[harmonic transition-state theory on rev-vdW-DF2] SiHCl3* → SiHCl2* + Cl* on Ir(111) (remark: this method missed its lab check on barriers; it probably has a faster way to split; the saddle is mainly another motion than the bond's breaking): log10 of the forward rate constant in s⁻¹ at 200 °C = 6.7, log10 of the forward rate constant in s⁻¹ at 300 °C = 7.6, log10 of the forward rate constant in s⁻¹ at 400 °C = 8.2, log10 of the reverse rate coefficient in s⁻¹ per surface site at 300 °C, for unit coverages of the reacting species = -3.8, log10 of the reactive sticking coefficient at 300 °C = -4.6
[harmonic transition-state theory on optB88-vdW//rev-vdW-DF2] AlBrI3* -> AlBrI2* + I* on γ-TiAl(110) with Al termination (remark: the same calculation in rev-vdW-DF2 missed its lab check on barriers): log10 of the forward rate constant in s⁻¹ at 200 °C = 12.0, log10 of the forward rate constant in s⁻¹ at 300 °C = 12.0, log10 of the forward rate constant in s⁻¹ at 400 °C = 12.0, log10 of the reverse rate coefficient in s⁻¹ per surface site at 300 °C, for unit coverages of the reacting species = 6.1
[harmonic transition-state theory on optB88-vdW//rev-vdW-DF2] step in which adsorbed TiBr4 and adsorbed SiI3 react to give adsorbed TiBr3 and adsorbed SiBrI3 on Si-terminated C54-TiSi2(111) (remark: the same calculation in rev-vdW-DF2 missed its lab check on barriers; further bonds break past the saddle): base-10 logarithm of the per-site forward rate constant in s⁻¹ at 200 °C and unit coverages = 3.7, base-10 logarithm of the per-site forward rate constant in s⁻¹ at 300 °C and unit coverages = 5.4, base-10 logarithm of the per-site forward rate constant in s⁻¹ at 400 °C and unit coverages = 6.7, log10 of the reverse rate coefficient in s⁻¹ per surface site at 300 °C, for unit coverages of the reacting species = 13.1
[harmonic transition-state theory on optB88-vdW//rev-vdW-DF2] dissociation of CHOH* into COH* and H* on N-terminated ε-TaN(10-11) (remark: the same calculation in rev-vdW-DF2 missed its lab check on barriers): log10 of the forward rate constant in s⁻¹ at 200 °C = 6.8, log10 of the forward rate constant in s⁻¹ at 300 °C = 8.0, log10 of the forward rate constant in s⁻¹ at 400 °C = 8.9, log10 of the reverse rate coefficient in s⁻¹ per surface site at 300 °C, for unit coverages of the reacting species = 3.4
[harmonic transition-state theory on optB88-vdW//rev-vdW-DF2] MoO2Br2* + Al* → MoO2Br* + AlBr* step on the (110) surface of Mo (remark: the same calculation in rev-vdW-DF2 missed its lab check on barriers; close to its periodic image, so may depend on the cell's size): base-10 logarithm of the per-site forward rate constant in s⁻¹ at 200 °C and unit coverages = 3.4, base-10 logarithm of the per-site forward rate constant in s⁻¹ at 300 °C and unit coverages = 5.1, base-10 logarithm of the per-site forward rate constant in s⁻¹ at 400 °C and unit coverages = 6.2, log10 of the reverse rate coefficient in s⁻¹ per surface site at 300 °C, for unit coverages of the reacting species = 6.6
[harmonic transition-state theory on optB88-vdW//rev-vdW-DF2] CH2N* → CH2* + N* on Cu(111) (remark: the same calculation in rev-vdW-DF2 missed its lab check on barriers): log10 of the forward rate constant in s⁻¹ at 200 °C = -12.1, log10 of the forward rate constant in s⁻¹ at 300 °C = -7.9, log10 of the forward rate constant in s⁻¹ at 400 °C = -4.9, log10 of the reverse rate coefficient in s⁻¹ per surface site at 300 °C, for unit coverages of the reacting species = 8.8
[harmonic transition-state theory on RPBE//rev-vdW-DF2] Al(CH3CH(CH2)CH3)2* dissociation to Al(CH3CH(CH2)CH3)* + CH3CH(CH2)CH3* on the mixed Al/Ni termination of NiAl(110) (remark: the saddle has no imaginary mode on a rigid slab): log10 of the forward rate constant in s⁻¹ at 200 °C = 5.8, log10 of the forward rate constant in s⁻¹ at 300 °C = 6.9, log10 of the forward rate constant in s⁻¹ at 400 °C = 7.6, log10 of the reverse rate coefficient in s⁻¹ per surface site at 300 °C, for unit coverages of the reacting species = 9.2
[harmonic transition-state theory on RPBE//rev-vdW-DF2] the reaction CCC* → C2* + C* on Ru/Si-terminated CsCl-type RuSi(110) (remark: the barrier may be too low, as DFT didn't follow the whole path): log10 of the forward rate constant in s⁻¹ at 200 °C = -5.1, log10 of the forward rate constant in s⁻¹ at 300 °C = -1.9, log10 of the forward rate constant in s⁻¹ at 400 °C = 0.4, log10 of the reverse rate coefficient in s⁻¹ per surface site at 300 °C, for unit coverages of the reacting species = 1.0
[harmonic transition-state theory on rev-vdW-DF2] surface reaction Si3H8(ad) → SiH3SiH2(ad) + SiH3(ad) on Si-terminated MoSi2(10-11) (hexagonal phase) (remark: this method missed its lab check on barriers; a lower path, on which other bonds change too, may exist; further bonds break past the saddle): log10 of the forward rate constant in s⁻¹ at 200 °C = 0.5, log10 of the forward rate constant in s⁻¹ at 300 °C = 2.4, log10 of the forward rate constant in s⁻¹ at 400 °C = 3.8, log10 of the reactive sticking coefficient at 300 °C = -9.6
[harmonic transition-state theory on RPBE//rev-vdW-DF2] surface reaction CH2CCC_ads → CH2C_ads + C2_ads at the Ni/Si-terminated (111) surface of NiSi (remark: the surface itself rearranges; the barrier may be far too high, as the path may not begin at the reactant's lowest pose): log10 of the forward rate constant in s⁻¹ at 200 °C = -4.2, log10 of the forward rate constant in s⁻¹ at 300 °C = -1.0, log10 of the forward rate constant in s⁻¹ at 400 °C = 1.3, log10 of the reverse rate coefficient in s⁻¹ per surface site at 300 °C, for unit coverages of the reacting species = 2.4
[harmonic transition-state theory on rev-vdW-DF2] SiHF_ad → SiF_ad + H_ad on IrSi (011) (Si-terminated, axes b < a < c) (remark: this method missed its lab check on barriers): log10 of the forward rate constant in s⁻¹ at 200 °C = 7.4, log10 of the forward rate constant in s⁻¹ at 300 °C = 8.3, log10 of the forward rate constant in s⁻¹ at 400 °C = 8.9, log10 of the reverse rate coefficient in s⁻¹ per surface site at 300 °C, for unit coverages of the reacting species = 8.7
[harmonic transition-state theory on optB88-vdW//rev-vdW-DF2] elementary step O2* → 2 O* on CoSi2(110) with mixed Co/Si termination (remark: the same calculation in rev-vdW-DF2 missed its lab check on barriers; it probably has a faster way to split): log10 of the forward rate constant in s⁻¹ at 200 °C = 13.0, log10 of the forward rate constant in s⁻¹ at 300 °C = 13.1, log10 of the forward rate constant in s⁻¹ at 400 °C = 13.1, log10 of the reverse rate coefficient in s⁻¹ per surface site at 300 °C, for unit coverages of the reacting species = -25.4, log10 of the reactive sticking coefficient at 300 °C = 0.0
[harmonic transition-state theory on rev-vdW-DF2] reaction Pt(MeCp)(CH3)* → Pt(MeCp)* + CH3* on Si-terminated PtSi(011) (axes b < a < c) (remark: this method missed its lab check on barriers): log10 of the forward rate constant in s⁻¹ at 200 °C = 11.1, log10 of the forward rate constant in s⁻¹ at 300 °C = 11.5, log10 of the forward rate constant in s⁻¹ at 400 °C = 11.7, log10 of the reverse rate coefficient in s⁻¹ per surface site at 300 °C, for unit coverages of the reacting species = 0.5
[harmonic transition-state theory on optB88-vdW//rev-vdW-DF2] SiHCl3* → SiCl3* + H* on Co(0001) (remark: the same calculation in rev-vdW-DF2 missed its lab check on barriers; the path may rise further; it probably has a faster way to split; only an estimate, as no saddle converged; further bonds break past the saddle): log10 of the forward rate constant in s⁻¹ at 200 °C = 6.7, log10 of the forward rate constant in s⁻¹ at 300 °C = 7.5, log10 of the forward rate constant in s⁻¹ at 400 °C = 8.1, log10 of the reverse rate coefficient in s⁻¹ per surface site at 300 °C, for unit coverages of the reacting species = -4.2, log10 of the reactive sticking coefficient at 300 °C = -4.0
[harmonic transition-state theory on optB88-vdW//rev-vdW-DF2] CH2CC* + O* → CHCC* + OH* step on the (0001) surface of Ru (remark: the same calculation in rev-vdW-DF2 missed its lab check on barriers): base-10 logarithm of the per-site forward rate constant in s⁻¹ at 200 °C and unit coverages = -4.2, base-10 logarithm of the per-site forward rate constant in s⁻¹ at 300 °C and unit coverages = -1.1, base-10 logarithm of the per-site forward rate constant in s⁻¹ at 400 °C and unit coverages = 1.0, log10 of the reverse rate coefficient in s⁻¹ per surface site at 300 °C, for unit coverages of the reacting species = 5.0
[harmonic transition-state theory on optB88-vdW//rev-vdW-DF2] reaction Co(Cp)* → Co* + (Cp)* on Co/Si-terminated CoSi(100) (remark: the same calculation in rev-vdW-DF2 missed its lab check on barriers; a much lower path may exist; DFT didn't follow the whole path): log10 of the forward rate constant in s⁻¹ at 200 °C = -8.8, log10 of the forward rate constant in s⁻¹ at 300 °C = -4.9, log10 of the forward rate constant in s⁻¹ at 400 °C = -2.2, log10 of the reverse rate coefficient in s⁻¹ per surface site at 300 °C, for unit coverages of the reacting species = 8.5
[harmonic transition-state theory on r2SCAN+rVV10//rev-vdW-DF2] reaction Ru(acac)2(CO)2* → Ru(acac)2(CO)* + CO* on Al-terminated RuAl(100) precovered with 1.9 acac per nm², 1.61 nm² cell, acac: acetylacetonate (remark: the same calculation in rev-vdW-DF2 missed its lab check on clean surfaces' barriers; the barrier may be too high, as the path starts above the reactants' lowest state; the saddle has no imaginary mode on a rigid slab; may be too fast, as any rise to the separated fragments isn't counted): log10 of the forward rate constant in s⁻¹ at 200 °C = -2.9, log10 of the forward rate constant in s⁻¹ at 300 °C = -0.2, log10 of the forward rate constant in s⁻¹ at 400 °C = 1.8
[harmonic transition-state theory on optB88-vdW//rev-vdW-DF2] elementary step Rh(CH2CHCH2)(CO)* + * → Rh(CH2CHCH2)* + CO* on Rh(111) (remark: the same calculation in rev-vdW-DF2 missed its lab check on barriers; an earlier saddle may be higher): log10 of the forward rate constant in s⁻¹ at 200 °C = 10.5, log10 of the forward rate constant in s⁻¹ at 300 °C = 10.9, log10 of the forward rate constant in s⁻¹ at 400 °C = 11.1, log10 of the reverse rate coefficient in s⁻¹ per surface site at 300 °C, for unit coverages of the reacting species = 11.7
[harmonic transition-state theory on rev-vdW-DF2] reaction Al(dmap)(CH3)2* → Al(dmap)(CH3)* + CH3* on Al-terminated θ-CuAl2(001), dmap: 1-dimethylamino-2-propoxide (remark: this method missed its lab check on barriers): log10 of the forward rate constant in s⁻¹ at 200 °C = 8.5, log10 of the forward rate constant in s⁻¹ at 300 °C = 9.1, log10 of the forward rate constant in s⁻¹ at 400 °C = 9.6, log10 of the reverse rate coefficient in s⁻¹ per surface site at 300 °C, for unit coverages of the reacting species = 7.3, log10 of the reactive sticking coefficient at 300 °C = 0.0
[harmonic transition-state theory on r2SCAN+rVV10//rev-vdW-DF2] reaction Me-amd* → CH3NC(CH3)NCH2* + H* on Al/Sc-terminated Al3Sc(111), Me-amd: N,N'-dimethylacetamidinate (remark: the same calculation in rev-vdW-DF2 missed its lab check on barriers): log10 of the forward rate constant in s⁻¹ at 200 °C = 2.8, log10 of the forward rate constant in s⁻¹ at 300 °C = 4.6, log10 of the forward rate constant in s⁻¹ at 400 °C = 5.8, log10 of the reverse rate coefficient in s⁻¹ per surface site at 300 °C, for unit coverages of the reacting species = 1.7
[harmonic transition-state theory on rev-vdW-DF2] CH2CO* + O* → CHCO* + OH* step on the (111) surface of Pt (remark: this method missed its lab check on barriers): base-10 logarithm of the per-site forward rate constant in s⁻¹ at 200 °C and unit coverages = 1.2, base-10 logarithm of the per-site forward rate constant in s⁻¹ at 300 °C and unit coverages = 3.3, base-10 logarithm of the per-site forward rate constant in s⁻¹ at 400 °C and unit coverages = 4.7, log10 of the reverse rate coefficient in s⁻¹ per surface site at 300 °C, for unit coverages of the reacting species = 2.9
[harmonic transition-state theory on optB88-vdW//rev-vdW-DF2] the reaction Ni(EtCp)* → Ni* + (EtCp)* on Ni(111) (remark: the same calculation in rev-vdW-DF2 missed its lab check on barriers; the saddle has no imaginary mode on a rigid slab; DFT didn't follow the whole path): log10 of the forward rate constant in s⁻¹ at 200 °C = 5.4, log10 of the forward rate constant in s⁻¹ at 300 °C = 6.6, log10 of the forward rate constant in s⁻¹ at 400 °C = 7.4, log10 of the reverse rate coefficient in s⁻¹ per surface site at 300 °C, for unit coverages of the reacting species = 9.6
[harmonic transition-state theory on r2SCAN+rVV10//rev-vdW-DF2] reaction NiCp2* → Ni(Cp)* + (Cp)* on Ni-terminated δ-Ni2Si(100) (axes b < a < c) (remark: the same calculation in rev-vdW-DF2 missed its lab check on barriers; DFT didn't follow the whole path; the saddle is mainly another motion than the bond's breaking): log10 of the forward rate constant in s⁻¹ at 200 °C = 6.3, log10 of the forward rate constant in s⁻¹ at 300 °C = 7.5, log10 of the forward rate constant in s⁻¹ at 400 °C = 8.3, log10 of the reverse rate coefficient in s⁻¹ per surface site at 300 °C, for unit coverages of the reacting species = -14.6, log10 of the reactive sticking coefficient at 300 °C = 0.0
[harmonic transition-state theory on RPBE//rev-vdW-DF2] CHNH(a) → CNH(a) + H(a) on the Si-terminated (10-12) face of TaSi2 (remark: the surface itself rearranges): log10 of the forward rate constant in s⁻¹ at 200 °C = 2.7, log10 of the forward rate constant in s⁻¹ at 300 °C = 4.7, log10 of the forward rate constant in s⁻¹ at 400 °C = 6.1, log10 of the reverse rate coefficient in s⁻¹ per surface site at 300 °C, for unit coverages of the reacting species = 4.9
[harmonic transition-state theory on optB88-vdW//rev-vdW-DF2] BC* dissociation into B* and C* on the Al-terminated Al3Ta(110) surface (remark: the same calculation in rev-vdW-DF2 missed its lab check on barriers): log10 of the forward rate constant in s⁻¹ at 200 °C = -9.5, log10 of the forward rate constant in s⁻¹ at 300 °C = -5.6, log10 of the forward rate constant in s⁻¹ at 400 °C = -2.9, log10 of the reverse rate coefficient in s⁻¹ per surface site at 300 °C, for unit coverages of the reacting species = 8.8
[harmonic transition-state theory on r2SCAN+rVV10//rev-vdW-DF2] the reaction Al(C2H5)F2* → Al(C2H5)F* + F* on Al/Ir-terminated IrAl(110) (remark: the same calculation in rev-vdW-DF2 missed its lab check on barriers): log10 of the forward rate constant in s⁻¹ at 200 °C = 4.9, log10 of the forward rate constant in s⁻¹ at 300 °C = 6.4, log10 of the forward rate constant in s⁻¹ at 400 °C = 7.4, log10 of the reverse rate coefficient in s⁻¹ per surface site at 300 °C, for unit coverages of the reacting species = 12.2, log10 of the reactive sticking coefficient at 300 °C = 0.0